| crystal | symmetry | system | functional | remark | result |
|---|---|---|---|---|---|
| an isolated pair of neutral Cl and I atoms | - | lowest electronic state found, relative to the separate atoms | scalar-relativistic CCSD(T) | not checked against measurements | interaction energy (0.9 Å apart) 243.3 eV; interaction energy (1 Å apart) 164.9 eV; interaction energy (1.1 Å apart) 112.6 eV; interaction energy (1.2 Å apart) 75.96 eV; interaction energy (1.3 Å apart) 50.13 eV; interaction energy (1.4 Å apart) 32.20 eV |
| amorphous SiO2 with 4.1 OH/nm² | - | reaction Ru(tmm)(CO)3 → Ru(tmm)(CO)2* + CO (Ru(tmm)(CO)3 = tricarbonyl(trimethylenemethane)ruthenium) at a full inhibitor layer of butanoic acid (bound by nPrCOOH + OH* → C4H7O2* + H2O; 3.4 per nm²), 1.45 nm² of surface per supercell | rev-vdW-DF2//r²SCAN+rVV10 | not checked against measurements; one patch of a glass that a learned potential made; the slab has a lower form | reaction energy (from the separated reactants to the adsorbed products) 1.41 eV |
| amorphous InGaZnO_x (In/Ga/Zn molar ratio 4/1/1) | - | O atom (bonded to 2 In and 1 Ga at 1.80 to 2.23 Å), defect-free, melt-quenched sample 1 | LAK on r²SCAN geometries | such values missed their lab check; a learned potential made the glass | quadrupole coupling C_Q of ¹⁷O 4.25 MHz |
| tantalum disilicide | P6_222, No. 180 | Ni diffusion by exchange with a vacancy, on the Si sublattice, in a pair with one Si vacancy | optB86b-vdW on r²SCAN geometries | not checked against measurements; activation energies built on it missed their lab check | migration barrier (along [001]) 1.04 eV; upper bound on the migration barrier (in all three dimensions) 1.07 eV; top of the highest hop in which the guest moves (above the lowest guest-vacancy pair) 1.04 eV |
| gas-phase dissociation GaH2(NEt2) → GaH(NEt2) + H | - | - | B2GP-PLYP-D3(BJ)//ωB97X-D3(BJ) | not checked against measurements | bond dissociation energy at 0 K 3.40 eV |
| 5-layer stack of WSe2 in AbA CaC AbA BaB AcA stacking | - | stacking written from the bottom layer up, anion sites capitalized | LDA | not checked against measurements | valence band maximum relative to the vacuum above -5.140 eV; conduction band minimum relative to the vacuum above -4.180 eV |
| removal of one neutral hydrogen atom from GaH2(OH)⁺ in vacuum to leave GaH(OH)⁺ | - | - | ωB97M-V//ωB97X-D3(BJ) | not checked against measurements | dissociation energy at 0 K 0.14 eV |
| non-crystalline Zr2Al2O7 | - | one He atom, deepest energy well in a single cell, centered 2.55 Å from the closest atom of the undisturbed matrix, with a closest contact of 2.57 Å between He and O | rev-vdW-DF2 on r²SCAN+rVV10 geometries | not checked against measurements; a learned potential made the glass | solution energy (from the free gas, negative if bound) 0.15 eV |
| restructured clean β-Ga2O3(010) after a surface uptake of 0.7 HF nm⁻² | - | periodic surface cell, 1.37 nm² in area | r²SCAN+rVV10 | a rebuilt layer, which a real surface needn't reach | mean Bader charge before the modification (surface Ga bonded to 1 F of the added atoms) 1.96 e; mean Bader charge after the modification (surface Ga bonded to 1 F of the added atoms) 2.01 e; mean length of the intact back bonds to O before the modification (surface Ga bonded to 1 F of the added atoms) 1.934 Å; mean length of the intact back bonds to O after the modification (surface Ga bonded to 1 F of the added atoms) 1.942 Å |
| MnO2F⁺(g) dissociating from its rearranged geometry to MnO2(g) and F⁺(g) | - | - | ωB97M-V//ωB97X-D3(BJ) | not checked against measurements; unsure, as CCSD(T) disagrees; spin-contaminated | dissociation energy at 0 K 12.38 eV |
| the reaction Ti(C6H6)(NH3)* → Ti(NH3)* + C6H6* on N/Ti-terminated TiN(100) | - | - | optB88-vdW//rev-vdW-DF2 | this method puts whole depositions too far uphill | reaction energy (each species adsorbed separately) 1.43 eV |
| amorphous In2O3 (a-In2O3) | - | In atom (bonded to 5 O; 3.37 Å from the defect) at interstitial H (charge -1; as H on metal; nearest metals In at 1.8 Å, In at 2.2 Å, In at 2.8 Å, In at 3.4 Å and In at 3.5 Å) | r2SCAN | such values missed their lab check, which had only other elements; a learned potential made the glass; usually not the lowest form at this charge | quadrupole coupling C_Q of ¹¹⁵In 329 MHz; field-gradient asymmetry η 0.65 |
| oxygen-deficient antipolar Pbca Hf0.5Zr0.5O2 with cation fractions of 6.25% Gd and 6.25% Sc compensated by vacancies at 3.12% of the oxygen positions | - | no applied stress, one SQS realization with cell contents Hf14Zr14Gd2Sc2O62 | r²SCAN+rVV10 | - | volume per cation site 33.72 Å³ |
| amorphous Al2O3 on an amorphous Si3N4 substrate | - | Si atom (bonded to 3 N at 1.69 to 1.73 Å and 1 O at 1.76 Å; 0.2 Å into the amorphous Si3N4 from the interface) in a stack | r²SCAN ΔSCF on HSE06 geometries | atoms' shifts narrowly missed their lab check; one small model of the interface; the frozen core made Si's shifts 12% too large in test molecules | core-level Si 2p binding-energy shift (relative to the mean line inside the amorphous Si3N4) 0.25 eV |
| zinc-blende indium monophosphide | - | H–C complex (H_{i}–C_{P}), charge 0, C3v symmetry, local vibrational mode: the highest of 4, mainly a stretch of C-H | PBEsol at r²SCAN's lattice | - | harmonic wavenumber (64-site cell, one k-point) 2799 cm-1 |
| amorphous InGaZnO_x (In/Ga/Zn molar ratio 1/3/2) | - | O atom (bonded to 1 In and 3 Zn; 2.80 Å from the defect) at an O vacancy holding one H (charge +1; as H on metal; the missing O was bonded to 2 Ga and 1 Zn; nearest metals Ga at 1.7 Å, Zn at 1.9 Å, Ga at 2.1 Å, Ga at 2.9 Å and In at 3.5 Å) | r2SCAN | not checked against measurements; a learned potential made the glass; without the cell's charged background, about 0.2 eV higher per unit of positive charge; with the core hole its sign may differ | initial-state O 1s binding-energy shift (relative to its element's mean in the defect-free film) 0.03 eV; initial-state O 1s binding-energy shift (relative to the same atom without the defect) 0.00 eV |
| ion-pair production in the gas phase (e + WHF3 → WHF2⁺ + F⁻ + e) | - | - | CCSD(T)//ωB97X-D3(BJ) | not checked against measurements | thermochemical threshold energy at 0 K 10.37 eV |
| aqueous Ta–O cleavage reaction between NH2OH (reacting at its O site) and TaO(OH)2-OTaO(OH)2 (a molecular model of Ta2O5) | - | 3 extra explicit H2O, [etchant] = 1 M, incoming ligand coordinates to the metal first | ωB97M-V/C-PCM//B3LYP-D4 | this method missed its lab check; includes the metal's uptake of water; the metal may hold too few waters; forms with a further bridge, which can be much lower, were left out | Gibbs energy of the reactant complex relative to the separated reactants (25 °C) -94.6 kJ/mol; Gibbs energy of the first transition state relative to the separated reactants (Ta-O forms and H transfer, 25 °C) -72.6 kJ/mol; Gibbs energy of the first intermediate relative to the separated reactants (with the bond whole and a new group other than water on the metal, 25 °C) -116.9 kJ/mol; Gibbs energy of the second transition state relative to the separated reactants (H transfer, 25 °C) -90.9 kJ/mol; Gibbs energy of the second intermediate relative to the separated reactants (with the bond whole and a new group other than water on the metal, 25 °C) -89.4 kJ/mol; Gibbs energy of the third transition state relative to the separated reactants (Ta-O breaks, 25 °C) -51.1 kJ/mol |
| gaseous FeF2(CO)3⁺ | - | sextet, cation of: tricarbonyldifluoroiron | ωB97M-V//ωB97X-D3(BJ) | a ground state's spin is unsure | electronic energy of the quartet relative to the sextet 0.03 eV |
| NH2NH* → NH2N* + H* on Rh(211) | - | - | rev-vdW-DF2 | not checked against measurements | reaction energy (each species adsorbed separately) 0.00 eV |
| O-deficient, Ba-doped monoclinic HfO2 (P21/c), 3.12% of cation sites holding Ba and 1.56% of O sites empty for charge neutrality | - | film constrained in plane to the (001) net of the polar phase, biaxially strained by -3%, own lowest-energy orientation, alloy modeled by one Hf31BaO63 SQS | r²SCAN+rVV10 | - | mean Bader charge of Ba 1.52 e; mean Bader charge of Hf 2.71 e; mean Bader charge of O -1.35 e |
| monoclinic zirconium(IV) oxide | P2_1/c, No. 14 | Mo dopant on a Zr site (Mo_{Zr}), total magnetic moment 1 μB for q = +1 and 2 μB for q = 0 | DD-r²SCAN | the host also self-traps holes; such values missed their lab check | vertical emission energy if radiative (hole capture at charge 0) 1.89 eV; vertical photoionization energy (hole release from charge +1) 3.99 eV |
| wurtzite ZnO with Mg on 66.7% of the cation sites | - | (0001) film at -1% biaxial strain, one quasi-random Mg32Zn16O48 cell, uniform polarization reversal through the layered hexagonal structure | r²SCAN+rVV10 | - | volume per cation site (at the transition state) 20.44 Å³; c/a ratio (at the transition state) 1.408; calculated band gap (at the transition state) 3.22 eV |
| O-deficient site (V_O) with 2 H added, close to the a-Al2O3/a-InGa3Zn2O8 interface | - | 5.2 Å into the a-Al2O3 from interface 1 | HSE06 | one site in one model; the passivant doesn't stay bonded at the defect | net spin moment (charge state +3) 1 μB; largest Hirshfeld spin of one atom, on Al (charge state +3) 0.29 μB |